Simulation summary

crystal; symmetry; case; method; result
orthorhombic IrNi2W; Cmcm; -; DFT (r2SCAN); "mass density 16.19 g cm⁻³; E_coh per atom 6.26 eV/atom; total DOS at the Fermi energy 0.64 per eV per atom"
triclinic NbBeBr6; P1; -; hybrid DFT (HSE06); computed band gap 0.99 eV
cubic In3Pd4Tm; Im-3m; -; DFT-PBE; "mass density 10.43 g cm⁻³; E_compound − E_competing phases 42 meV per atom; total DOS at the Fermi energy 0.44 per eV per atom"
CrMnAs; R-3m; element: Mn; r2SCAN+U (U by linear response); r2SCAN+U band gap (own U, no V) 1.12 eV
Cs2KYBr6; P42/m; -; r2SCAN+rVV10; ΔE_f -2.13 eV/atom
Rb3InP2; Ibam; -; hybrid DFT (HSE06); computed smallest direct gap 1.27 eV
monoclinic HfUBa2O6; C2/m; -; r2SCAN+U; cell volume per atom 16.0 Å³/atom
zinc blende cadmium monoxide; -; -; r2SCAN+rVV10; magnetic moment 0.00 μB per atom
tetragonal PtPd2Nd; P4/mmm; species: N2; DFT (r2SCAN); "energy released on N2 uptake 1.13 eV per molecule; first-step gravimetric N2 capacity 0.6 %"
BaSc2OF6; Pm; -; DFT (r2SCAN); "mass density 4.20 g cm⁻³; E_coh per atom 5.96 eV/atom"
orthorhombic TaTlO3; Ima2; -; DFT (r2SCAN); magnetic moment 0.00 μB per atom
tetragonal Ni2EuAs2; I4/mmm; -; DFT-PBE; magnetic moment 0.00 μB per atom
Cr2CF2; P63mc; -; r2SCAN+rVV10; "mass density 4.83 g cm⁻³; E_compound − E_competing phases 60 meV per atom; E_coh per atom 5.02 eV/atom"
AgHgSI; Pmc21; -; hybrid DFT (HSE06); computed smallest direct gap 2.49 eV
orthorhombic Ta4B3C2; Cmcm; -; DFT-PBE; "shear modulus μ 209.9 GPa; modulus of elasticity in tension 513 GPa"
rhombohedral AlCoO3; R-3; -; DFT (r2SCAN); cell volume per atom 8.5 Å³/atom